* Pm$\bar{3}$m NdCd(110)/P4$_2$/mnm ZnF$_2$(110) interface: r²SCAN+rVV10 (remark: this method failed a lab check: work of separation) work per unit area to separate the interface into two free surfaces 1.51 J/m²
* P4$_2$/nmc HfO$_2$(001)/I4mm Pb$_2$ZrTiO$_6$(110) [perovskite (100)] interface: r²SCAN+rVV10 work per unit area to separate the interface into two free surfaces 1.69 J/m², closest atomic contact across the interface 1.91 angstrom, interfacial dipole energy 1.27 eV